Computed values

When a surface Ru atom (bonded to 9 Ru, and to N of the adsorbate; 1.2 Å below the adsorbate-free surface's top heavy atom) beside intact adsorbed N2 on Ru(0001), with a quarter layer of O in hcp hollows (2×2) (coverage 0.99 per nm²) is calculated with r2SCAN ΔSCF on r2SCAN+rVV10 geometries, the Ru 3d5/2 core-level binding energy relative to EF (calibrated against one experimental peak) is 279.76 eV, the EB(Ru 3d5/2) − EB(substrate Ru 3d5/2) is -0.24 eV, the Ru 3d5/2 BE shift from the substrate line (initial-state part only) is -0.30 eV and the final-state term of ΔEB(Ru 3d5/2) relative to the substrate peak is 0.06 eV. When a surface Ru atom (bonded to 6 Al and 4 Ru, and to C and Al of the adsorbate; 0.1 Å above the adsorbate-free surface's top heavy atom) beside reacted AlMe2(OiPr) (split into C4H10AlO (on Al and Ru) and CH3 (on Ru)) on clean RuAl(110) (areal coverage of 1.00 per square nanometer) is calculated with r2SCAN ΔSCF on r2SCAN+rVV10 geometries (remark: its lab check passed, but had no case like this; its calibration, in a metal, may not carry over; other products may be lower), the Ru 3d5/2 core-level binding energy relative to EF (calibrated against one experimental peak) is 278.89 eV.